Simulation summary

Crystal	Case	Functional	Remark	Result
Si27C18O45H54 model of organosilicate glass (SiCOH) with a methyl-to-silicon ratio of 2:3	one CH4 molecule	PBE0-D3(BJ) on r²SCAN+rVV10 geometries	not checked against measurements; the glass is a bond-switching model; in some cells the gas only turns or shifts at the saddle, or one of the path's saddles is unconfirmed, so the barrier may be too low, or a lower path may be missing, or the top is approximate, as no saddle converged, or what the saddle joins is unconfirmed, or the barrier is only a lower bound for its path	barrier to permeation (highest point of the easiest path through the glass, relative to the free gas, median over 5 cells) 0.15 eV; barrier to diffusion (highest point of the easiest path through the glass, relative to the lowest site, median over 5 cells) 0.41 eV
SiO2 with an amorphous structure	one N2 molecule, at the migration bottleneck of one glass model, inside a ring with 9 Si and 9 O members, centred 2.23 Å from the nearest atom before gas insertion, tightest contact 2.60 Å from guest N to host O	r²SCAN on r²SCAN+rVV10 geometries	not checked against measurements; a learned potential made the glass	barrier to permeation (highest point of the easiest path through the glass, relative to the free gas) 1.13 eV; barrier to diffusion (highest point of the easiest path through the glass, relative to the lowest site) 1.23 eV